First-principles data

Cs4Na2BiP in P-6m2 by r²SCAN+rVV10 => hole effective mass mh* in the (001) plane 3.8 m0, mh* along c 3.8 m0